tetragonal AlNiPt₂ (#123) was studied in DFT (LDA) (remark: doubtful: it includes the strain energy of another functional's geometry), where its mixing enthalpy with respect to P4/mmm NiPt and P4/mmm AlPt equals -179.9 meV atom⁻¹.